First-principles data

HSE gives Mg2SiGePAs3 (space group No. 1) a cell parameter a of 5.863 Å, a b-axis lattice constant of 5.902 Å, a lattice constant c of 6.781 Å, a crystallographic density Dx of 3.614 g/cm3, a mean nearest-neighbour distance of 2.375 Å and a mean separation ⟨d⟩ between silicon and its 4 closest neighbors of 2.328 Å. r²SCAN predicts that Ag2CuAlSe4 (space group I-4) has a cell parameter a of 5.833 Å and a lattice constant c of 11.17 Å. r²SCAN predicts that substitutional Si on the Pd site (site 2 of 2) in D022 NbPd3 (on 1 of 27 sublattice sites) has a cell parameter a of 3.878 Å, a lattice constant c of 8.109 Å, an average distance from the impurity site to the 12 nearest atoms of 2.757 Å and a change in cell volume per atom of -0.153 %. r2SCAN+D3(BJ) gives InGa7Te3Se5 (space group No. 156) a cell parameter a of 3.905 Å and a lattice constant c of 33.00 Å.